Computed values

hexagonal Hf1 Zr2(10-11) slab in No. 191, 10.0 Å film / HSE12s+SOC / work function 3.92 eV
monoclinic P6 Sc5 Zr1(010) slab in No. 12, 16.7 Å film / BEEF-vdW / work function 4.16 eV
tetragonal Pt2 Sn1 Y2(100) slab in No. 127, 3.8 Å film / HISS+SOC / work function 3.38 eV
rhombohedral Al4 Co2 Rh1(10-11) slab in No. 166, 10.4 Å film / vdW-DF / work function 3.91 eV
orthorhombic Au1 Cu2 Zn1(110) slab in No. 25, 4.3 Å film / vdW-DF-C09 (remark: doubtful) / work function 4.64 eV
tetragonal Al1 Mn1 Pt2(110) slab in No. 123, 8.0 Å film / DFT (LDA) (remark: not the ground state) / work function 4.78 eV
AuCu2Sn3 in R-3, (11-20) surface, 10.9 Å film / DFT (r2SCAN) / work function 4.42 eV
tetragonal Cu1 Pt2 Ti1(100) slab in No. 139, 5.8 Å film / DFT (r2SCAN) / work function 4.84 eV
trigonal Al3 Cu3 Ir2(11-20) slab in No. 156, 8.3 Å film / DFT (PBEsol) / work function 4.77 eV
tetragonal As1 Sc1 Sr1(100) slab in No. 139, 8.7 Å film / DFT (PBEsol) / work function 3.08 eV
tetragonal Cu1 Ni5(101) slab in No. 123, 4.8 Å film / DFT (r2SCAN) / work function 4.56 eV
tetragonal Ga6 La1(101) slab in No. 125, 7.1 Å film / DFT (r2SCAN) / work function 4.21 eV
ScTi2Ga4 in I4/mmm, (101) surface, 12.5 Å film / DFT (LDA) / work function 4.64 eV
monoclinic ordered Ta0.6Nb0.4W(110) slab in No. 10, 7.1 Å film / DFT (PBEsol) / work function 4.07 eV
Fe1 Hf4, (100)-oriented film, about 12 Å thick / DFT (r2SCAN) (remark: doubtful) / work function 3.63 eV
tetragonal Ni1 Pt2 W1(100) slab in No. 139, 3.8 Å film / DFT (PBEsol) / work function 5.52 eV
monoclinic Ga1 La3 Si1(010) slab in No. 11, 7.3 Å film / hybrid DFT (HSE06) / work function 3.32 eV
trigonal Au1 Ba6 Pt2(10-10) slab in No. 162, 13.7 Å film / hybrid DFT (HSE06) / work function 2.26 eV
rhombohedral C3 Nb3 Zr1(11-20) slab in No. 160, 6.3 Å film / HISS / work function 3.35 eV
orthorhombic ordered InP0.4Sb0.6(010) slab in No. 71, 8.7 Å film / DFT (PBEsol) / work function 4.55 eV
monoclinic Ba2 Ca4 Sr3(001) slab in No. 12, 8.6 Å film / DFT (PBEsol) / work function 2.58 eV
Ba1 Mg1, (101)-oriented film, about 12 Å thick / HSEsol+SOC / work function 2.48 eV
orthorhombic Al5 Ru6 W1(010) slab in No. 65, 12.7 Å film / r2SCAN+SOC / work function 4.71 eV
hexagonal ordered Mg2PdGa0.5Al0.5(11-20) slab in No. 187, 4.4 Å film / hybrid DFT (HSE06) / work function 3.83 eV